Within r2SCAN+SOC, a V_Hf^{0} center in ScHfPt4Si2 (Amm2) (32-atom cell, from the pure elements) (remark: doubtful: it includes the strain energy of another functional's geometry) is found to have a formation energy E_f of 3.41 eV.

A neutral Sn-on-Au antisite in TiAu2Sn (P4/mmm) (32-atom cell, from the pure elements) was studied in OFR2 (remark: doubtful: it includes the strain energy of another functional's geometry), where its formation energy E_f equals 0.10 eV.

Within PBEsol, a V_Se^{0} center (site 4 of 4) in zinc monoselenide (R3m) (32-atom cell, Se-rich) is found to have a formation energy E_f of 3.53 eV.

Within r2SCAN+D3(BJ), a V_Se^{0} center (site 1 of 3) in NbW3S2Se6 (Imm2) (24-atom cell, from the pure elements) is found to have a formation energy E_f of 2.86 eV.

Within vdW-DF2, a neutral Au vacancy in NaAuO2 (Cmcm) (48-atom cell, from the pure elements) (remark: doubtful: it includes the strain energy of another functional's geometry) is found to have a formation energy E_f of 2.20 eV.

Within PBEsol, a Co_Hf^{0} center in HfZrCoSi2 (C2/m) (30-atom cell, from the pure elements) is found to have a formation energy E_f of 2.55 eV.

Within PBEsol, a neutral H interstitial in ScAl2 (Cmmm) (72-atom cell, Al-rich) is found to have a formation energy E_f of 0.17 eV.

Within PET-OMat-S+D3(BJ) (machine-learned potential), a neutral S vacancy (site 3 of 3) in Mo4S3Se3Te2 (Cm) (24-atom cell, from the pure elements) is found to have a formation energy E_f of 3.80 eV.

A neutral Cu vacancy in YCu4Zn2 (I4/mmm) (28-atom cell, from the pure elements) was studied in TM (remark: doubtful: it includes the strain energy of another functional's geometry), where its formation energy E_f equals 1.04 eV.

Within LDA, a neutral Pb vacancy (site 6 of 7) in Pb7SnSe3Te5 (P1) (32-atom cell, from the pure elements) (remark: doubtful: it includes the strain energy of another functional's geometry) is found to have a formation energy E_f of 1.86 eV.

A neutral Ge vacancy in Ti3Ir2Ge3 (P-62m) (24-atom cell, from the pure elements) was studied in PET-OMat-S (machine-learned potential), where its formation energy E_f equals 2.03 eV.

An Al_Ga^{0} center (next to 4 Sb) in Ga4AlAs2Sb3 (Cm) (30-atom cell, from the pure elements) was studied in HSE06 (remark: doubtful: it includes the strain energy of another functional's geometry), where its formation energy E_f equals -0.05 eV.

Within r2SCAN+D3(BJ)-ATM, a V_F^{0} center in FrRuF6 (R-3m) (24-atom cell, from the pure elements) is found to have a formation energy E_f of 3.87 eV.

A He_i^{0} center in CaBi2O6 (P-31m) (27-atom cell, from the pure elements) was studied in SevenNet-0+D3(BJ) (machine-learned potential), where its formation energy E_f equals 0.51 eV.

A V_Ti^{0} center in HfTi2N4 (Cmcm) (42-atom cell, from the pure elements) was studied in PET-OMat-S (machine-learned potential), where its formation energy E_f equals 8.68 eV.

A V_Ta^{0} center (site 1 of 3) in HfTa5C6 (P4/mmm) (48-atom cell, from the pure elements) was studied in BEEF-vdW (remark: doubtful: it includes the strain energy of another functional's geometry), where its formation energy E_f equals 3.92 eV.

Within HSE06, a Pd_In^{0} center in PdAu2In (I-4m2) (32-atom cell, from the pure elements) (remark: doubtful: it includes the strain energy of another functional's geometry) is found to have a formation energy E_f of 0.39 eV.

A V_Bi^{0} center (8-fold site) in Bi3O4Br (P4/mmm) (32-atom cell, from the pure elements) was studied in PBEsol, where its formation energy E_f equals 6.07 eV.

Within HSE06, a V_Zn^{0} center (site 3 of 3) in zinc monoxide (R3m) (24-atom cell, O-rich) (remark: doubtful: it includes the strain energy of another functional's geometry) is found to have a formation energy E_f of 3.75 eV.

A V_F^{0} center in cesium strontium trifluoride (R-3c) (30-atom cell, from the pure elements) was studied in PBEsol, where its formation energy E_f equals 6.24 eV.

Within r2SCAN, a V_Co^{0} center in Sr3CoIrO6 (R-3c) (44-atom cell, from the pure elements) (remark: doubtful: the run may have ended in a false, metastable or unconverged electronic or spin state) is found to have a formation energy E_f of 1.08 eV.

A N_i^{0} center in Sc4Rh3Cu (P4/mmm) (32-atom cell, from the pure elements) was studied in r2SCAN (remark: doubtful), where its formation energy E_f equals -2.16 eV.

Within r2SCAN+rVV10, a Mn_V^{0} center in YMnVSi2 (I-4m2) (25-atom cell, from the pure elements) (remark: doubtful) is found to have a formation energy E_f of 0.00 eV.

A V_Te^{0} center in ordered HgS0.5Te0.5 (I-42d) (32-atom cell, from the pure elements) was studied in HSE06 (remark: doubtful: it includes the strain energy of another functional's geometry), where its formation energy E_f equals 1.17 eV.